Computed values

With a fit to the RPA's screening (on r2SCAN's bands), we obtain for Rb2ZnGeTe4 in I-42m an inverse range of the screening of 1.13 Å⁻¹. With r2SCAN, against HSE06's band edges, we obtain for Ga on the Si site in keatite (silicon(IV) oxide) a defect's acceptor level, above the valence-band top of 2.70 eV and a defect's deepest level, from the nearer band edge of 2.70 eV.